{"compound": "gas-phase dissociative ionization e⁻ + Hf(OMe)4(SMe2) → Hf(OMe)4⁺ + Me2S + 2 e⁻", "method": "r2SCAN-D4//ωB97X-D3(BJ)", "remark": "not checked against measurements", "thermochemical reaction threshold ΔE(0 K) [eV]": 9.18}
{"compound": "gas-phase dissociative electron attachment e⁻ + V(O)Et3 → VEt3 + O⁻", "method": "r2SCAN-D4//ωB97X-D3(BJ)", "remark": "not checked against measurements", "thermochemical reaction threshold ΔE(0 K) [eV]": 5.46}
{"compound": "gas-phase dissociative electron attachment e⁻ + SiCpF3 → SiCpF2⁻ + F", "method": "PBE0-D3(BJ)//ωB97X-D3(BJ)", "remark": "not checked against measurements", "thermochemical reaction threshold ΔE(0 K) [eV]": 4.57}
{"compound": "the gas-phase ion-pair formation e⁻ + ZrH(NHMe)3 → ZrH(NHMe)2⁺ + NHMe⁻ + e⁻", "method": "CCSD(T)//ωB97X-D3(BJ)", "remark": "not checked against measurements", "thermochemical reaction threshold ΔE(0 K) [eV]": 9.67}